bare bixbyite In2O3(111), F atom (bonded to 2 In of the surface) of reacted F2 (split into 2 × F (on In)), coverage 0.56 per nm²; r2SCAN ΔSCF on r2SCAN+rVV10 geometries (remark: its lab check passed, but had no case like this; other products may be lower); F 1s BE (vs. E_vac of the adsorbate-free surface, one-point calibration to experiment) 688.85 eV
baddeleyite (O₂Zr), carbon–titanium complex (C_O–Ti_Zr), charge -1, spin 1/2, on the O site with 4 Zr at a mean 2.21 Å, about C1 symmetry, nucleus: Zr with 6 O at 2.04 to 2.32 Å and 1 C at 2.26 Å, 2.26 Å from the atom with the most spin; r2SCAN on HSE06 geometries (remark: hardly checked against measurements for such a metal; this charge is never the stable one; the isotropic part lacks core polarization; in a test radical the isotropic part was over 25% off the all-electron value); anisotropic component (A∥ − A_iso)/2 of the ⁹¹Zr hyperfine tensor -5.40 MHz
gaseous AlMe2(iPr-amd), name: (N,N'-diisopropylacetamidinato)dimethylaluminium; binary-encounter-Bethe (BEB) theory on G0W0 levels//ωB97X-D3(BJ) (remark: not checked against measurements); Maxwellian electron-impact ionization rate coefficient at Te = 2 eV 1e-15 m³/s; Maxwellian electron-impact ionization rate coefficient at Te = 3 eV 7.7e-15 m³/s; Maxwellian electron-impact ionization rate coefficient at Te = 5 eV 5e-14 m³/s; Maxwellian electron-impact ionization rate coefficient at Te = 10 eV 2.6e-13 m³/s
a Si dangling bond (backed by two Si and one Ge) near the interface of HfO2/SiO2 on Si0.75Ge0.25(001) strained to Si, 0.4 Å into the Si0.75Ge0.25 from interface 1, the upper (001) face of Si0.75Ge0.25 against SiO2, total charge 0, reaction: Si• + HCl → Si-Cl + H; r²SCAN (remark: one path at one site in one model; the released atom ends up bonded, not free; an end point may not be fully relaxed; only H's modes are counted, with one too many at the saddle; not checked against measurements); zero-point energy correction to the forward activation energy, with hydrogen -0.104 eV; ZPE correction to the forward barrier (D) -0.073 eV; ZPVE correction to the reverse reaction barrier with H -0.068 eV; ZPE(transition state) − ZPE(final state) for deuterium -0.048 eV; ΔE_ZPE (reaction, H) -0.036 eV; ZPE correction to the reaction energy (D) -0.025 eV
4H-CSi, titanium–oxygen complex (Ti_Si–Oᵢ), 4H polytype, charge +1, spin 1/2, on the quasi-cubic site of Si, about Cs symmetry, nucleus: Si with 4 C at 1.84 to 1.88 Å, 1.84 Å from the atom with the most spin, mean of 2 alike; PBEsol on HSE06 geometries; net unpaired spin inside the atomic Voronoi polyhedron 0.007 electrons
reaction Ni(tmeda)Cl* + Al(CH3)3Cl* → Ni(tmeda)(CH3)Cl* + Al(CH3)2Cl* on Al-terminated Ni2Al3(10-11), tmeda: tetramethylethylenediamine; harmonic transition-state theory on optB88-vdW//rev-vdW-DF2 (remark: the same calculation in rev-vdW-DF2 missed its lab check on barriers; a bond is so stretched that an adsorbate may be little more than its pieces); log10 of the reverse rate constant in s⁻¹ at 300 °C, per site at unit coverages 4.0
reaction Ru(Me-amd)2(CO)2* → Ru(CH3NC(CH3)NCH2)(Me-amd)(CO)2* + H* on Ru(10-15) precovered with 11.8 H per nm², 1.69 nm² cell, Me-amd: N,N'-dimethylacetamidinate; RPBE//rev-vdW-DF2 (remark: it binds differently on the clean surface); TS energy shift, covered minus clean surface, gas-referenced 1.98 eV
bare TiN(100), ordered monolayer of the alcohol C8H18O (R-OH → RO* + ½ H2, R = octyl); r2SCAN+rVV10 on rev-vdW-DF2 geometries (remark: this kind of calculation missed its lab check); molecular areal density of lowest energy per molecule (candidates 3.2, 3.74 and 4.48) 3.74 molecules/nm²
a-InGaO (In:Ga = 1:2), Ga atom (neighbours O at 1.85, 1.87, 1.93 and 2.02 Å; H at 1.72 Å; nearest metal Ga at 2.89 Å; 1.72 Å from the defect) at interstitial H (charge -1; as H on metal; nearest metals Ga at 1.7 Å, In at 1.9 Å, Ga at 3.0 Å, Ga at 3.3 Å and In at 3.3 Å); r2SCAN ΔSCF (remark: not checked against measurements; a learned potential made the glass; usually not the lowest form at this charge; without the cell's charged background, about 0.2 eV higher per unit of positive charge); Ga 2p core-level binding energy shift relative to the Ga average in the defect-free film -0.05 eV
a-InGaO (In:Ga = 2:1), O atom (bonded to 3 In and 1 Ga; 3.58 Å from the defect) at an O vacancy (charge +2; the missing O was bonded to 1 In and 2 Ga; nearest metals Ga at 2.1 Å, Ga at 2.2 Å, In at 2.3 Å, Ga at 3.2 Å and In at 3.5 Å); r²SCAN (remark: not checked against measurements; a learned potential made the glass; without the cell's charged background, about 0.2 eV higher per unit of positive charge; with the core hole its sign may differ); O 1s binding energy shift in the initial-state approximation, relative to the O mean in the pristine film 0.26 eV; initial-state chemical shift of the O 1s XPS binding energy from the same atom's defect-free value 0.14 eV
elementary step Si₂H₆* → SiH₃SiH₂* + H* on the Ir(111) surface precovered by 2.5 Me-amd nm⁻², 1.61 nm² cell, Me-amd: N,N'-dimethylacetamidinate; harmonic transition-state theory on r2SCAN+rVV10//rev-vdW-DF2 (remark: the same calculation in rev-vdW-DF2 missed its lab check on clean surfaces' barriers; a bond is so stretched that an adsorbate may be little more than its pieces; the saddle is mainly another motion than the bond's breaking; further bonds break past the saddle); log10 of the reverse rate constant in s⁻¹ at 300 °C, per site at unit coverages -10.9
Si(110), with one H on each top Si atom, etch step (*Si)SiH3 → *SiH + SiH2(g) (SiH2 leaving; once the site has reacted with 2 H2), 1.25 nm² cell; r2SCAN+rVV10 (remark: may include the relief of strain in an etched pit); Δμ per cell along the outward normal (final minus initial surface, any gaseous product removed) 0.00 e Å